First-principles data

amorphous In-Ga-Zn-O (In:Ga:Zn = 1:2:1), In atom (bonded to 6 O; 3.04 Å from the defect) at interstitial H (charge +1; as a hydroxyl; nearest metals Ga at 2.4 Å, Ga at 2.5 Å, In at 2.6 Å, Ga at 2.7 Å and In at 3.0 Å) / r²SCAN (remark: not checked against measurements; a learned potential made the glass; without the cell's charged background, about 0.2 eV higher per unit of positive charge; with the core hole its sign may differ) / In 1s binding energy shift in the initial-state approximation, relative to the In mean in the pristine film -0.15 eV / In 1s binding energy shift in the initial-state approximation, relative to the same atom without the defect 0.10 eV
HfZrO4 in Pc, N on O's site next to Y on Hf's site, polar orthorhombic phase, Hf and Zr in alternate (001) planes, charge +3, spin 1/2, on the O site with 2 Hf and 1 Zr at a mean 2.11 Å, about C1 symmetry, nucleus: O with 1 N at 1.33 Å, 2 Zr at 2.24 to 2.27 Å and 1 Hf at 2.70 Å, 1.33 Å from the atom with the most spin / HSE / p contribution to the site's PAW-sphere spin magnetisation 0.168 electrons
a-HfO2 (6.7 OH/nm²), band of the bend of OH bonded to two Hf (the 4th highest in wavenumber of 6 such; 2 modes per cell), supercell cross-section 1.2 nm² / r²SCAN+rVV10 (remark: such values missed their lab check in r2SCAN+rVV10; one small patch, and a learned potential made the glass) / intensity-weighted band center in the harmonic approximation 736 1/cm / harmonic vibrational frequency upon H-to-D isotopic substitution 567 1/cm
hydroxylated α-Al2O3(0001), with 15.3 bridging OH per nm², reaction O-H* + Si(NMe2)4 → O-Si(NMe2)3* + HNMe2 (first ligand exchange), 1.37 nm² cell / HSE06-D3(BJ)//r²SCAN+rVV10 / E_LUMO of the reacted slab vs. vacuum (any gas-phase product removed) -0.71 eV
α-cristobalite SiO2(101) surface with 4.9 single silanol groups/nm², reaction O-AlMe2* + glycol → O-AlMe(OCH2CH2OH)* + CH4 (co-reactant's ligand exchange; following O-H* + AlMe3 → O-AlMe2* + CH4; the grafted Al is bonded to one O and one OH of the surface), slab area 1.63 nm² per cell / r²SCAN+rVV10 (remark: includes a rearrangement of the surface) / ΔZPE of adsorption prior to reaction -0.01 eV
(CH3)3CNH2* → (CH3)3CNH* + H* on Mo(110) precovered with 10.7 CO/nm², cell cross-section 1.12 nm^2 / harmonic transition-state theory on optB88-vdW//rev-vdW-DF2 (remark: the same calculation in rev-vdW-DF2 missed its lab check on clean surfaces' barriers; may be too fast, as any rise to the separated fragments isn't counted) / base-10 logarithm of the forward reaction rate constant in s⁻¹ at 200 °C -4.1 / base-10 logarithm of the forward reaction rate constant in s⁻¹ at 300 °C -1.5 / base-10 logarithm of the forward reaction rate constant in s⁻¹ at 400 °C 0.3 / decadic logarithm of the reactive sticking coefficient at 300 °C in the absence of blocking by the layer -13.2
4H-silicon carbide, C-S pair (C_{Si}–S_{C}), lowest formation energy configuration for each q / HSE (remark: not checked against measurements) / ε(+1/0) − E_VBM at ΔV/V = -1.5% (hydrostatic) 2.299 eV / ε(+1/0) − E_VBM at ΔV/V = +1.5% (hydrostatic) 2.309 eV / CTL (+1/0) referenced to the valence band edge, -2% in-plane biaxial strain on (001) 2.209 eV / CTL (+1/0) referenced to the valence band edge, +2% in-plane biaxial strain on (001) 2.204 eV / thermodynamic transition level (+1/0) relative to the valence band maximum, uniaxial stress along [100] giving -1% strain, energetically preferred orientation 2.225 eV / thermodynamic transition level (+1/0) relative to the valence band maximum, uniaxial stress along [100] giving +1% strain, energetically preferred orientation 2.262 eV
reaction Ru(C2H5)Cp(CO)* → Ru(C2H5)(Cp)* + CO* on Ru(10-15) / r²SCAN+rVV10//rev-vdW-DF2 (remark: the same calculation in rev-vdW-DF2 missed its lab check; an adsorbate's ring lies on the surface, and has nearly left its metal) / forward activation barrier from the adsorbed reactant 0.11 eV
reaction SiH3N(CH3)2* → SiH2N(CH3)2* + H* on Si-terminated PtSi(011) (axes b < a < c) precovered with 3.8 PF3 per nm², cell cross-section 1.58 nm^2 / r²SCAN+rVV10//rev-vdW-DF2 (remark: the same calculation in rev-vdW-DF2 missed its lab check on clean surfaces' barriers; the layer rearranges into a lower form than its reference; counts from the reactant's rearranged layer) / forward activation barrier from the adsorbed reactant 0.81 eV
gas-phase dissociative electron attachment e⁻ + SeH(NHtBu) → SeH⁻ + NHtBu / ωB97M-V//ωB97X-D3(BJ) (remark: not checked against measurements) / thermodynamic threshold energy at 0 K 0.13 eV
amorphous In-Ga-Zn-O (In:Ga:Zn = 3:2:1), In atom (bonded to 6 O; 2.97 Å from the defect) at interstitial H (charge -1; as H on metal; nearest metals In at 1.8 Å, In at 1.9 Å, In at 2.7 Å, In at 3.0 Å and Zn at 3.2 Å) / LAK on r²SCAN geometries (remark: such values missed their lab check, which had only other elements; a learned potential made the glass; usually not the lowest form at this charge) / ¹¹⁵In nuclear quadrupole coupling constant (C_Q) 195 MHz
tetragonal molybdenum disilicide in #139, free-standing (110) slab, 1.13 nm thick,, 5-atomic-layer slab, ordered Cl adsorption on the top side at a coverage of 5.6 × 10¹⁴ atoms/cm², conduction along [1-1-1] at 300 K / RPBE on rescaled r²SCAN geometries (remark: not checked against measurements) / Sharvin conductance per unit width 5.67 G₀/nm / ballistic conductance per unit cross-sectional area 0.385 ×10¹⁵ S/m² / ballistic conductance per area normalized to the bulk value 2.65 / ratio of electrical conductivity to that of the bulk for a common constant relaxation time 1.61 / ballistic conductance normalised by that of the bare film for the same transport direction 1.18
gas-phase dissociative electron capture by [NbCl5(thf)] producing Cl⁻ and neutral [NbCl4(thf)], thf: tetrahydrofuran / PBE0-D3(BJ)//ωB97X-D3(BJ) (remark: not checked against measurements) / thermodynamic threshold energy at 0 K -0.64 eV
an O vacancy near the interface of orthorhombic HfO2(100) on amorphous SiO2, 1.8 Å into the orthorhombic HfO2 from interface 1, at a site bonded to 3 Hf, Fermi level at the VBM of orthorhombic HfO2, against O2 molecules / r²SCAN (remark: one site in one model; the defect moves or rebonds away from this site; not checked against measurements) / formation energy (q = +2) -1.61 eV
interstitial H in non-crystalline In-Sn oxide of metal ratio In:Sn = 1:1, sample size 12 (sites that can act as electron traps), Fermi level at EC / r²SCAN (remark: a learned potential made the glass; not checked against measurements) / percentage of sites with q = +1 as the lowest-energy charge state 100 %
Ir in the symmetric tilt Σ3(111)/[1-10] GB of fcc Cu, one impurity atom per 0.66 nm² / r²SCAN (remark: this method missed its lab check) / energy change on moving the solute from a substitutional site in bulk Cu to the most stable segregation site 0.04 eV